| compound | space group | case | method | remark | result |
|---|---|---|---|---|---|
| Rh4Pt | I4/m | (001) surface, 7.6 Å film | DFT-LDA | doubtful: it includes the strain energy of another functional's geometry | surface energy σ 2.9 J/m2 |
| PdCrO₄ (palladium chromium oxide) | I4₁md, No. 109 | - | HSE06 hybrid DFT | doubtful: it includes the strain energy of another functional's geometry | ΔHf -1.1 eV/atom |
| Ba-Hg compound BaHg₂ | Imma, No. 74 | (1 1 0) surface, film thickness 6.5 Å | GGA-PBEsol | - | surface energy σ 0.6 J/m2 |
| Al₃As₃GaP | Pmm2, No. 25 | substitutional Zn on the Ga site, 1/4 substitution | r2SCAN meta-GGA | doubtful | substitution energy E_sub 1.0 eV |
| Au-Ag-Cu compound Au₃Ag₁₂Cu | P4/mmm, No. 123 | - | r2SCAN+SOC | doubtful | D(E) averaged from about 0.4 eV below to about 0.4 eV above EF 0.281 states/eV per atom |
| BaBi₂F₁₂ (barium bismuth fluoride) | P1̄, No. 2 | substitutional Cl on the F site (site 4 of 6), 1/24 substitution | rVV10 | - | substitution energy E_sub 1.6 eV |
| MgTi₂C (magnesium titanium carbide) | R3̄m, No. 166 | - | r2SCAN meta-GGA | - | unit-cell parameter a 3.089 Å; c 22.30 Å |
| Sr-Ni-Ga compound Sr₃Ni₃Ga₄ | R3m, No. 160 | (112̄0) surface, film thickness 5.1 Å | HSE06 hybrid DFT | doubtful: it includes the strain energy of another functional's geometry | surface energy σ 1.0 J/m2 |
| AsBa₄Mg₄O₂P₃ | Amm2, No. 38 | - | GGA-PBEsol | doubtful: the gap is so narrow that the bands may be inverted | mh* (harmonic average over directions) 0.417 m_0 |
| alpha-OsP₄ | - | - | MACE-MPA-0 (machine-learned potential) | - | ΔHf -0.4 eV/atom |
| LiZrSe₂ (lithium zirconium selenide) | P3̄m1, No. 164 | (112̄0) surface, film thickness 11.0 Å | HSE06 hybrid DFT | - | calculated Eg 0.0 eV |
| Y6Mg3ZnGa2 | Cm | - | SevenNet-l3i5 (machine-learned potential) | - | incompressibility 52 GPa |